compound  space group  functional  magnetic moment per atom [Bohr magnetons per atom]  experimental value
hexagonal Ca2ZnAl2N4  P63/mmc  r2SCAN  0.00  -
Li3AgGe  P63mc  r2SCAN+rVV10  0.00  -
hexagonal Cs3Rb3SeS2  P-62m  r2SCAN+rVV10  0.00  -
hexagonal NaCa2Al3Si3  P-62m  r2SCAN  0.00  -
monoclinic AgSnF8  C2/c  r2SCAN  0.00  -
AgGaO2  I-42d  HSE06  0.00  -
tetragonal HfFe8Al4  I4/mmm  r2SCAN  1.44  -
alpha-salt of tartar  P63/mmc  PBE  0.00  -
B20 manganese silicide  -  PBE  0.49  saturation moment per atom 0.2 μB (B20, spontaneous moment per Mn; helimagnetic in zero field)
spinel zinc manganese oxide  -  r2SCAN  0.00  -
orthorhombic Fe2F7  Imma  r2SCAN+U  0.11  -
tetragonal Li2GeTcO5  P4/nmm  r2SCAN+rVV10  0.00  -